Calculated properties

RPBE//rev-vdW-DF2 predicts that AlHF₂ adsorbed on the (110) facet of Al₃Ti with Al as the terminating layer (remark: the same calculation in rev-vdW-DF2 missed its lab check on binding energies) has a Gibbs adsorption energy within the harmonic approximation at 200 °C and 10 Pa of -0.02 eV, a Gibbs adsorption energy within the harmonic approximation at 300 °C and 10 Pa of 0.24 eV and a Gibbs adsorption energy within the harmonic approximation at 400 °C and 10 Pa of 0.49 eV.
r2SCAN+rVV10//rev-vdW-DF2 gives SiH2(CH3)2 adsorbed on Mo(110) (remark: the same calculation in rev-vdW-DF2 missed its lab check on binding energies; some starts fell apart, so it may be short-lived) a Gibbs adsorption energy within the harmonic approximation at 200 °C and 10 Pa of -1.21 eV, a Gibbs adsorption energy within the harmonic approximation at 300 °C and 10 Pa of -0.96 eV and a Gibbs adsorption energy within the harmonic approximation at 400 °C and 10 Pa of -0.70 eV.
rev-vdW-DF2 gives HCHO adsorbed on the (111) facet of CoSi₂ with Si as the terminating layer (remark: this method missed its lab check on binding energies) a Gibbs adsorption energy within the harmonic approximation at 200 °C and 10 Pa of 0.11 eV, a Gibbs adsorption energy within the harmonic approximation at 300 °C and 10 Pa of 0.38 eV and a Gibbs adsorption energy within the harmonic approximation at 400 °C and 10 Pa of 0.64 eV.
RPBE//rev-vdW-DF2 predicts that HCOOH adsorbed on Ir(211) (remark: the same calculation in rev-vdW-DF2 missed its lab check on binding energies) has a Gibbs adsorption energy within the harmonic approximation at 200 °C and 10 Pa of 0.74 eV, a Gibbs adsorption energy within the harmonic approximation at 300 °C and 10 Pa of 0.99 eV and a Gibbs adsorption energy within the harmonic approximation at 400 °C and 10 Pa of 1.23 eV.
r2SCAN+rVV10//rev-vdW-DF2 gives SiH₃Cl/NiSi(010) (Ni/Si-terminated, axis convention b < a < c) (remark: the same calculation in rev-vdW-DF2 missed its lab check on binding energies; some starts fell apart, so it may be short-lived) a Gibbs adsorption energy within the harmonic approximation at 200 °C and 10 Pa of 0.07 eV, a Gibbs adsorption energy within the harmonic approximation at 300 °C and 10 Pa of 0.32 eV and a Gibbs adsorption energy within the harmonic approximation at 400 °C and 10 Pa of 0.57 eV.
r2SCAN+rVV10//rev-vdW-DF2 predicts that CH₃ on Ru(101̄5) (remark: the same calculation in rev-vdW-DF2 missed its lab check on binding energies) has a Gibbs adsorption energy within the harmonic approximation at 200 °C and 10 Pa of -1.41 eV, a Gibbs adsorption energy within the harmonic approximation at 300 °C and 10 Pa of -1.17 eV and a Gibbs adsorption energy within the harmonic approximation at 400 °C and 10 Pa of -0.94 eV.
optB88-vdW//rev-vdW-DF2 gives cyclo-CH(CH₃)CH₂CH₂CH₂CH₂ adsorbed on Rh(111) (remark: the same calculation in rev-vdW-DF2 missed its lab check on binding energies) a Gibbs adsorption energy within the harmonic approximation at 200 °C and 10 Pa of 0.31 eV, a Gibbs adsorption energy within the harmonic approximation at 300 °C and 10 Pa of 0.56 eV and a Gibbs adsorption energy within the harmonic approximation at 400 °C and 10 Pa of 0.81 eV.
r2SCAN+rVV10//rev-vdW-DF2 predicts that the Si-terminated C49-TiSi₂(021) slab (cell edges a < c < b) with adsorbed SiBr₃CH₃ (remark: the same calculation in rev-vdW-DF2 missed its lab check on binding energies) has a Gibbs adsorption energy within the harmonic approximation at 200 °C and 10 Pa of 0.84 eV, a Gibbs adsorption energy within the harmonic approximation at 300 °C and 10 Pa of 1.10 eV and a Gibbs adsorption energy within the harmonic approximation at 400 °C and 10 Pa of 1.35 eV.
r2SCAN+rVV10//rev-vdW-DF2 gives RuO₄ adsorbed on the (100) facet of RuAl with Al as the terminating layer (remark: the same calculation in rev-vdW-DF2 missed its lab check on binding energies; the surface itself rearranges) a Gibbs adsorption energy within the harmonic approximation at 200 °C and 10 Pa of -6.88 eV, a Gibbs adsorption energy within the harmonic approximation at 300 °C and 10 Pa of -6.59 eV and a Gibbs adsorption energy within the harmonic approximation at 400 °C and 10 Pa of -6.31 eV.
RPBE//rev-vdW-DF2 gives CH₂NH adsorbed on the Si-terminated (112) surface of tetragonal MoSi₂ (remark: the same calculation in rev-vdW-DF2 missed its lab check on binding energies) a Gibbs adsorption energy within the harmonic approximation at 200 °C and 10 Pa of 0.21 eV, a Gibbs adsorption energy within the harmonic approximation at 300 °C and 10 Pa of 0.48 eV and a Gibbs adsorption energy within the harmonic approximation at 400 °C and 10 Pa of 0.74 eV.
r2SCAN+rVV10//rev-vdW-DF2 gives the Al-terminated γ-TiAl(110) surface with adsorbed Al(N(CH₃)₂)2Br (remark: the same calculation in rev-vdW-DF2 missed its lab check on binding energies; the slab's lower magnetic state isn't used) a Gibbs adsorption energy within the harmonic approximation at 200 °C and 10 Pa of -1.47 eV, a Gibbs adsorption energy within the harmonic approximation at 300 °C and 10 Pa of -1.15 eV and a Gibbs adsorption energy within the harmonic approximation at 400 °C and 10 Pa of -0.83 eV.
rev-vdW-DF2 predicts that AlH₂Cl adsorbed on the Al/Ir termination of IrAl(110) (remark: this method missed its lab check on binding energies; a bond is so stretched that an adsorbate may be little more than its pieces) has a Gibbs adsorption energy within the harmonic approximation at 200 °C and 10 Pa of -2.35 eV, a Gibbs adsorption energy within the harmonic approximation at 300 °C and 10 Pa of -2.10 eV and a Gibbs adsorption energy within the harmonic approximation at 400 °C and 10 Pa of -1.86 eV.
optB88-vdW//rev-vdW-DF2 gives HCN adsorbed on the (111) facet of NiSi₂ with Si as the terminating layer (remark: the same calculation in rev-vdW-DF2 missed its lab check on binding energies) a Gibbs adsorption energy within the harmonic approximation at 200 °C and 10 Pa of 0.37 eV, a Gibbs adsorption energy within the harmonic approximation at 300 °C and 10 Pa of 0.63 eV and a Gibbs adsorption energy within the harmonic approximation at 400 °C and 10 Pa of 0.88 eV.
RPBE//rev-vdW-DF2 gives SiBrI₃/TiSi(210) (Si termination, lattice parameters b < c < a) (remark: the same calculation in rev-vdW-DF2 missed its lab check on binding energies; an adsorbate has partly split; some starts fell apart, so it may be short-lived) a Gibbs adsorption energy within the harmonic approximation at 200 °C and 10 Pa of 0.46 eV, a Gibbs adsorption energy within the harmonic approximation at 300 °C and 10 Pa of 0.72 eV and a Gibbs adsorption energy within the harmonic approximation at 400 °C and 10 Pa of 0.97 eV.
RPBE//rev-vdW-DF2 predicts that CF₃CHCHC(CF₃)O adsorbed on the Al-terminated θ-CuAl₂(001) surface (remark: the same calculation in rev-vdW-DF2 missed its lab check on binding energies) has a Gibbs adsorption energy within the harmonic approximation at 200 °C and 10 Pa of -0.28 eV, a Gibbs adsorption energy within the harmonic approximation at 300 °C and 10 Pa of 0.05 eV and a Gibbs adsorption energy within the harmonic approximation at 400 °C and 10 Pa of 0.37 eV.
optB88-vdW//rev-vdW-DF2 predicts that CH₃NCH₂ on Co(0001) (remark: the same calculation in rev-vdW-DF2 missed its lab check on binding energies) has a Gibbs adsorption energy within the harmonic approximation at 200 °C and 10 Pa of -0.08 eV, a Gibbs adsorption energy within the harmonic approximation at 300 °C and 10 Pa of 0.19 eV and a Gibbs adsorption energy within the harmonic approximation at 400 °C and 10 Pa of 0.46 eV.
rev-vdW-DF2 predicts that Al(C₂H₅)₂I adsorbed on the (110) facet of Al₃Ta with Al as the terminating layer (remark: this method missed its lab check on binding energies; some starts fell apart, so it may be short-lived) has a Gibbs adsorption energy within the harmonic approximation at 200 °C and 10 Pa of -0.35 eV, a Gibbs adsorption energy within the harmonic approximation at 300 °C and 10 Pa of -0.06 eV and a Gibbs adsorption energy within the harmonic approximation at 400 °C and 10 Pa of 0.23 eV.
rev-vdW-DF2 predicts that CH₃CCH adsorbed on the Al/Co termination of CoAl(110) (remark: this method missed its lab check on binding energies) has a Gibbs adsorption energy within the harmonic approximation at 200 °C and 10 Pa of -1.60 eV, a Gibbs adsorption energy within the harmonic approximation at 300 °C and 10 Pa of -1.33 eV and a Gibbs adsorption energy within the harmonic approximation at 400 °C and 10 Pa of -1.07 eV.
r2SCAN+rVV10//rev-vdW-DF2 gives Si₂Cl₆ on the Si-terminated IrSi(011) surface (axes b < a < c) (remark: the same calculation in rev-vdW-DF2 missed its lab check on binding energies) a Gibbs adsorption energy within the harmonic approximation at 200 °C and 10 Pa of 0.64 eV, a Gibbs adsorption energy within the harmonic approximation at 300 °C and 10 Pa of 0.90 eV and a Gibbs adsorption energy within the harmonic approximation at 400 °C and 10 Pa of 1.15 eV.
optB88-vdW//rev-vdW-DF2 predicts that Al(C2H5)2Cp adsorbed on Al/Rh-terminated RhAl(110) (remark: the same calculation in rev-vdW-DF2 missed its lab check on binding energies) has a Gibbs adsorption energy within the harmonic approximation at 200 °C and 10 Pa of -0.72 eV, a Gibbs adsorption energy within the harmonic approximation at 300 °C and 10 Pa of -0.38 eV and a Gibbs adsorption energy within the harmonic approximation at 400 °C and 10 Pa of -0.05 eV.
r2SCAN+rVV10//rev-vdW-DF2 gives SiHF₃ adsorbed on the Si-terminated (112) surface of tetragonal WSi₂ (remark: the same calculation in rev-vdW-DF2 missed its lab check on binding energies) a Gibbs adsorption energy within the harmonic approximation at 200 °C and 10 Pa of 0.83 eV, a Gibbs adsorption energy within the harmonic approximation at 300 °C and 10 Pa of 1.05 eV and a Gibbs adsorption energy within the harmonic approximation at 400 °C and 10 Pa of 1.26 eV.
optB88-vdW//rev-vdW-DF2 gives WO₂ on W(110) (remark: the same calculation in rev-vdW-DF2 missed its lab check on binding energies) a Gibbs adsorption energy within the harmonic approximation at 200 °C and 10 Pa of -4.97 eV, a Gibbs adsorption energy within the harmonic approximation at 300 °C and 10 Pa of -4.69 eV and a Gibbs adsorption energy within the harmonic approximation at 400 °C and 10 Pa of -4.41 eV.